DFT results

Crystal  Symmetry  Theory  Remark  Result
AgLiTeBr₆  #146  TASK  doubtful  directional harmonic mean hole mass ⟨1/mh*⟩⁻¹ 4.227 m_0
Al₃P₂As  #186  DFT-PBEsol  -  directional harmonic mean hole mass ⟨1/mh*⟩⁻¹ 0.351 m_0; Voigt–Reuss–Hill shear modulus 42.03 GPa; Young's modulus E in the Hill approximation 107.6 GPa; elastic stiffness constant C11 143.9 GPa; elastic stiffness constant C12 57.41 GPa
TlAsSe₂  #160  DFT-PBEsol  doubtful: the gap is so narrow that the bands may be inverted  directional harmonic mean hole mass ⟨1/mh*⟩⁻¹ 0.306 m_0
LaLiNBr  #160  MGGAC  -  directional harmonic mean hole mass ⟨1/mh*⟩⁻¹ 1.177 m_0
InBiO₂S  #99  DFT-r2SCAN  doubtful: two programs disagree under PBEsol  directional harmonic mean hole mass ⟨1/mh*⟩⁻¹ 0.881 m_0
HgNaSbTe₄  #82  HSE12s  doubtful  directional harmonic mean hole mass ⟨1/mh*⟩⁻¹ 0.750 m_0
PbGa2Te4  Cccm  DFT-PBEsol  -  directional harmonic mean hole mass ⟨1/mh*⟩⁻¹ 0.405 m_0; Voigt–Reuss–Hill shear modulus 16.58 GPa; Young's modulus E in the Hill approximation 42.16 GPa; Poisson's ratio νH in the Hill approximation 0.272; polycrystalline P-wave velocity 2.833 km s⁻¹
AlYCO  #166  DFT (LDA)  -  directional harmonic mean hole mass ⟨1/mh*⟩⁻¹ 0.406 m_0
AlZnAsS  #160  DFT-r2SCAN  -  directional harmonic mean hole mass ⟨1/mh*⟩⁻¹ 0.305 m_0
PbZn3Se3Te  Pmm2  AM05+U  doubtful  directional harmonic mean hole mass ⟨1/mh*⟩⁻¹ 0.795 m_0
Al₂CaO₄  #227  DFT-PBEsol  -  directional harmonic mean hole mass ⟨1/mh*⟩⁻¹ 2.744 m_0; Voigt–Reuss–Hill shear modulus 50.24 GPa; Young's modulus E in the Hill approximation 137.2 GPa; elastic stiffness constant C11 199.1 GPa; elastic stiffness constant C12 156.1 GPa
TlLiRbSb  #160  AM05  -  directional harmonic mean hole mass ⟨1/mh*⟩⁻¹ 0.416 m_0; Voigt–Reuss–Hill shear modulus 8.68 GPa; Young's modulus E in the Hill approximation 21.92 GPa; elastic stiffness constant C11 36.07 GPa; elastic stiffness constant C12 12.58 GPa
Ba2SrB2O6  R-3m  DFT (LDA)  -  directional harmonic mean hole mass ⟨1/mh*⟩⁻¹ 1.601 m_0; Voigt–Reuss–Hill shear modulus 35.08 GPa; Young's modulus E in the Hill approximation 93.22 GPa; elastic stiffness constant C11 190.7 GPa; elastic stiffness constant C12 89.82 GPa
GaPOSe₂S  #1  TASK  -  directional harmonic mean hole mass ⟨1/mh*⟩⁻¹ 1.584 m_0
AuLaNaAs  #216  WC  -  directional harmonic mean hole mass ⟨1/mh*⟩⁻¹ 0.631 m_0
TeAsBr  P3m1  r²SCAN+D3(BJ)  -  directional harmonic mean hole mass ⟨1/mh*⟩⁻¹ 0.671 m_0
CaSbS2Br  C2/m  r²SCAN+D3(BJ)  -  directional harmonic mean hole mass ⟨1/mh*⟩⁻¹ 2.727 m_0
Al₆P₂AsSb₃  #156  optB88-vdW  doubtful: the gap is so narrow that the bands may be inverted  directional harmonic mean hole mass ⟨1/mh*⟩⁻¹ 0.266 m_0
Al2SeS  Pmn21  DFT-r2SCAN  -  directional harmonic mean hole mass ⟨1/mh*⟩⁻¹ 1.089 m_0
BeCs₄As₂  #166  DFT-PBEsol  -  directional harmonic mean hole mass ⟨1/mh*⟩⁻¹ 1.065 m_0; Voigt–Reuss–Hill shear modulus 6.51 GPa; Young's modulus E in the Hill approximation 16.94 GPa; elastic stiffness constant C11 24.17 GPa; elastic stiffness constant C12 11.35 GPa
Sn₂ZrO₆  #162  DFT-PBEsol  doubtful  directional harmonic mean hole mass ⟨1/mh*⟩⁻¹ 1.257 m_0
InYSe₂  #166  DFT (LDA)  -  directional harmonic mean hole mass ⟨1/mh*⟩⁻¹ 0.192 m_0
Hg₅CdTe₆  #157  DFT-HSE06  doubtful: the gap is so narrow that the bands may be inverted  directional harmonic mean hole mass ⟨1/mh*⟩⁻¹ 0.092 m_0
Sc4InAl2N7  R3m  DFT-PBEsol  -  directional harmonic mean hole mass ⟨1/mh*⟩⁻¹ 0.622 m_0; Voigt–Reuss–Hill shear modulus 136.7 GPa; Young's modulus E in the Hill approximation 339.2 GPa; elastic stiffness constant C11 425.5 GPa; elastic stiffness constant C12 130.9 GPa